DFT results

cesium lead fluoride (CsPb2F5) [I4/mmm, no. 139] was studied in HSE06, where its computed layer band gap equals 4.59 eV.
cadmium tin bromide (Cd3SnBr8) [R-3m, no. 166] was studied in HSE06, where its computed layer band gap equals 3.13 eV.
Within HSE06, rubidium zirconium bromide (Rb2ZrBr8) [C2/m, no. 12] is found to have a computed layer band gap of 3.09 eV.
calcium iron chloride (CaFe2Cl6) [C2/m, no. 12] was studied in HSE06, where its computed layer band gap equals 3.42 eV.
Pb2CdO2ICl [Cm] was studied in r²SCAN+rVV10, where its computed layer band gap equals 3.06 eV, its computed layer least direct gap equals 3.07 eV and its computed layer band gap with spin-orbit coupling equals 2.62 eV.
Within r²SCAN+rVV10, C4H5CdN2O4P [P2_1/c, no. 14] is found to have a computed layer band gap of 3.20 eV.
Within HSE06, tantalum iridium selenide (TaIrSe4) [Pmn2_1, no. 31] is found to have a computed layer band gap of 0.79 eV.
CoWTeO6 [P21212] was studied in HSE06, where its computed layer band gap equals 4.12 eV.
tantalum vanadium selenide (Ta3VSe8) [R-3m, no. 166] was studied in r²SCAN+rVV10, where its computed layer band gap equals 0.00 eV.
SmBr3 [Cmcm] was studied in HSE06 (remark: 4f levels left out), where its computed layer band gap equals 4.07 eV.
V3SBr6Cl [Cm] was studied in HSE06, where its computed layer band gap equals 2.19 eV.
Within r²SCAN+rVV10, GaGeS [R-3m, no. 166] is found to have a computed layer band gap of 0.57 eV.
Au(SeO3)Cl [P-1, no. 2] was studied in HSE06, where its computed layer band gap equals 2.93 eV.
La2PbAt2 [P-3m1] was studied in HSE06, where its computed layer band gap equals 0.56 eV.
Within HSE06, LiSbO2 [P2_1/c, no. 14] is found to have a computed layer band gap of 4.33 eV.
Within HSE06, hafnium zirconium sulfide (HfZrS6) [Pm, no. 6] is found to have a computed layer band gap of 1.98 eV.